Calculated properties

At the r2SCAN level, Ni2LiAg3H4 [#38] shows a calculated E_g of 0.00 eV. At the PBEsol level, In8GeSiO16 [#2] shows a m_e* of 0.22 mₑ. According to PBE, SrFeCO2 [P4/mmm] (+1.5% uniaxial strain along [001], other dimensions held) has a N(E) within ~0.2 eV of E_F of 0.350 states/eV per atom, a spin polarization ratio near the Fermi energy of 0.61 %, a largest local magnetic moment (spin contribution) of 2.140 Bohr magnetons, a ΔE vs. the undeformed cell of 2.615 meV atom⁻¹ and a uniaxial stress (+ tensile, − compressive) of 4.737 GPa. According to PBEsol, a sheet of ZrSnSe4 (-1% uniaxial strain along a shortest lattice vector) has an in-plane transverse strain of 0.416 %. According to PBE, Cu3CTe [Pmmm] has an atomic volume of 15.7 Å^3/atom. According to PBE, InGa2AlO6 [#8] (+0.5% biaxial strain in the (100) plane) has a longest In bond length in the first coordination shell of 2.231 Å and a strain along the (100) plane normal of -0.606 %. At the r2SCAN level, Zr3Ge3N8 [#146] (+1% biaxial strain in the (0001) plane) (remark: doubtful) shows a direction-averaged hole mass m_h (harmonic mean) of 2.460 mₑ. According to LDA, WMoO6 [P21/m] (P21/m order with 33% unlike pairs) (remark: doubtful: it includes the strain energy of another functional's geometry) has an E_form of -2.29 eV/atom. At the PBE level, RbTlBi2O4 [#5] (+2% uniaxial strain along [100]) (remark: doubtful) shows a b-axis length of 9.911 Å, a unit-cell parameter c of 5.929 Å and a longest O bond length in the first coordination shell of 2.311 Å. At the PBEsol level, Fe2Ga [#65] shows an E_form of -0.01 eV/atom. At the PET-OMat-S (machine-learned potential) level, Ti2PdNiSi4 [Pm] (remark: without LO-TO splitting) shows a highest Γ-point phonon frequency of 451 cm-1. At the r2SCAN level, Sr2Tl2NP [Pmmm] (at 2 GPa) shows an atomic volume of 26.7 Å^3/atom.